First-principles data

HfZnGa in P-6m2, #187 / r2SCAN / average Bader charge of Hf: 1.32 e / average Bader charge of Zn: -0.56 e / average Bader charge of Ga: -0.76 e
CoRuP4 in P2/m, #10 / r2SCAN / average Bader charge of Co: 0.25 e / average Bader charge of Ru: 0.17 e / average Bader charge of P: -0.10 e
LaZr4S8 in R-3m, #166 / r2SCAN / average Bader charge of La: 1.89 e / average Bader charge of Zr: 2.02 e / average Bader charge of S: -1.25 e
MoCrP2 in Imm2, #44 / r2SCAN / average Bader charge of Mo: 0.79 e / average Bader charge of Cr: 0.94 e / average Bader charge of P: -0.87 e
Mg2Co3Sb in R-3m, #166 / r2SCAN / average Bader charge of Mg: 1.59 e / average Bader charge of Co: -0.73 e / average Bader charge of Sb: -0.98 e
Y2AsO in Pmmn, #59 / r2SCAN / average Bader charge of Y: 1.80 e / average Bader charge of As: -2.12 e / average Bader charge of O: -1.47 e
C7H14ClNO6 in P-1, #2 / r2SCAN+rVV10 / average Bader charge of C: 0.65 e / average Bader charge of H: 0.25 e / average Bader charge of O: -1.12 e / average Bader charge of N: -0.61 e / average Bader charge of Cl: -0.74 e
BaV2(P2O7)2 in P-1, #2 / r2SCAN+U / average Bader charge of Ba: 1.72 e / average Bader charge of V: 2.08 e / average Bader charge of P: 3.88 e / average Bader charge of O: -1.53 e
Sc2Pt2Sn in P4/mbm, #127 / r2SCAN / average Bader charge of Sc: 1.66 e / average Bader charge of Pt: -1.59 e / average Bader charge of Sn: -0.15 e
Fr3LiPb4 in Cmcm, #63 / r2SCAN / average Bader charge of Fr: 0.67 e / average Bader charge of Li: 0.87 e / average Bader charge of Pb: -0.72 e
SrMg2PtGa in I4mm, #107 / r2SCAN / average Bader charge of Sr: 1.39 e / average Bader charge of Mg: 1.42 e / average Bader charge of Pt: -2.63 e / average Bader charge of Ga: -1.60 e
K2Ru3O8 in C2/m, #12 / r2SCAN / average Bader charge of K: 0.88 e / average Bader charge of Ru: 1.99 e / average Bader charge of O: -0.97 e
Ca5GeSb2 in Pnma / r2SCAN+rVV10 / average Bader charge of Ca: 1.36 e / average Bader charge of Ge: -2.54 e / average Bader charge of Sb: -2.13 e
BaCaAgZn in F-43m, #216 / r2SCAN / average Bader charge of Ba: 1.04 e / average Bader charge of Ca: 1.30 e / average Bader charge of Ag: -1.28 e / average Bader charge of Zn: -1.06 e
HfRh5Si in P4/mmm, #123 / r2SCAN / average Bader charge of Hf: 1.78 e / average Bader charge of Rh: -0.55 e / average Bader charge of Si: 0.96 e
YZrNbN3 in P21/m, #11 / r2SCAN / average Bader charge of Y: 1.91 e / average Bader charge of Zr: 2.06 e / average Bader charge of Nb: 1.49 e / average Bader charge of N: -1.82 e
YbBO3 (ytterbium borate) in R-3c, #167 / r2SCAN / average Bader charge of Yb: 2.25 e / average Bader charge of B: 2.42 e / average Bader charge of O: -1.55 e
Nd4S3Br6 in C2/c, #15 / r2SCAN+rVV10 / average Bader charge of Nd: 2.02 e / average Bader charge of S: -1.25 e / average Bader charge of Br: -0.72 e
NaBiSiS4 in P21/c, #14 / r2SCAN / average Bader charge of Na: 0.89 e / average Bader charge of Bi: 1.42 e / average Bader charge of Si: 2.70 e / average Bader charge of S: -1.25 e
CaY3Ti4O12 in P1, #1 / r2SCAN+U / average Bader charge of Ca: 1.59 e / average Bader charge of Y: 2.23 e / average Bader charge of Ti: 2.12 e / average Bader charge of O: -1.40 e
Cs2MgBr3Cl in Immm, #71 / r2SCAN+rVV10 / average Bader charge of Cs: 0.85 e / average Bader charge of Mg: 1.73 e / average Bader charge of Br: -0.84 e / average Bader charge of Cl: -0.89 e
Sc6Pt2Ga in Immm / r2SCAN / average Bader charge of Sc: 1.23 e / average Bader charge of Pt: -2.55 e / average Bader charge of Ga: -2.28 e
ZrNb3Ru4 in Pmmm, #47 / r2SCAN / average Bader charge of Zr: 1.55 e / average Bader charge of Nb: 1.13 e / average Bader charge of Ru: -1.23 e
Zr2Nb4Al3C3 in C2/c, #15 / r2SCAN / average Bader charge of Zr: 1.59 e / average Bader charge of Nb: 1.02 e / average Bader charge of Al: -0.51 e / average Bader charge of C: -1.91 e